Simulation summary

Task: estimate the r²SCAN shifted to the HSE06 gap result for trigonal NaLiMgSe2 (space group P3m1).
Answer: long-wavelength index of refraction 2.07, ε_∞ 4.28, real part of the complex refractive index at 589 nm 2.16, long-wavelength Δn 0.030, 589 nm birefringence 0.039 and constringence 17

Task: estimate the r2SCAN result for monoclinic Ca2Pt2GaGe3 (space group Cm).
Answer: density of electronic states at ε_F 0.34 per eV per atom

Task: estimate the r2SCAN result for monoclinic La2Ru2Al (space group C2/c).
Answer: shear modulus of elasticity 29.8 GPa, modulus of elasticity in tension 79.9 GPa, Poisson's ratio (μ) 0.34, ρ 7.56 g cm⁻³, inverse volume compressibility 77.1 GPa and universal anisotropy 0.77

Task: estimate the r2SCAN result for monoclinic Sr3W2O9 (space group C2/c).
Answer: average Bader charge of Sr 1.66 e, average Bader charge of W 3.08 e and average Bader charge of O -1.24 e

Q: What does r2SCAN give for orthorhombic NiPt4Al (space group Cmmm)?
A: The principal component of the electric field gradient at the nickel site is -3.51 ×10²¹ V/m², the η of the EFG at Ni is 0.47, the abs(C_Q) for Ni is 13.7 MHz, the maximum nickel nuclear quadrupole resonance (NQR) frequency is 7.12 MHz, the principal component of the electric field gradient at the aluminum site is -0.88 ×10²¹ V/m² and the η of the EFG at Al is 0.26.

Task: estimate the r²SCAN+rVV10 result for rhombohedral CaLaTeSe (space group R3m).
Answer: abs(C_Q) for La 4.15 MHz, maximum lanthanum nuclear quadrupole resonance (NQR) frequency 0.889 MHz, principal component of the electric field gradient at the tellurium site 3.25 ×10²¹ V/m², η of the EFG at Te 0.00, principal component of the electric field gradient at the selenium site -1.32 ×10²¹ V/m² and η of the EFG at Se 0.00

Q: What does r2SCAN give for tetragonal YNi4Sn6 (space group I-42m)?
A: The color coordinate L* is 79, the CIELAB red-green coordinate a* is 0.00, the b* is 2 and the C* (CIELAB color) is 2.

Q: What does r²SCAN shifted to the HSE06 gap give for PrPmO2S (space group P3m1)?
A: The long-wavelength index of refraction is 2.18, the ε_∞ is 4.76, the real part of the complex refractive index at 589 nm is 2.24, the long-wavelength Δn is 0.002, the 589 nm birefringence is 0.001 and the constringence is 27.

Task: estimate the r2SCAN result for tetragonal Zr4SiAs (space group P4/mcc).
Answer: color coordinate L* 77, CIELAB red-green coordinate a* 3, b* 3 and C* (CIELAB color) 5

Q: What does r²SCAN+rVV10 give for monoclinic Ca2CeBr6 (space group C2/m)?
A: The average volume per atom is 33.2 A^3/atom.

Q: What does r2SCAN give for Y3Ni3Ge (space group C2/m)?
A: The ε′(633 nm) is -5.2 and the imaginary part of the relative permittivity at 633 nm is 18.

Task: estimate the r²SCAN+rVV10 result for UHf3Se8 (space group C2/m).
Answer: heat of formation -1.49 eV atom⁻¹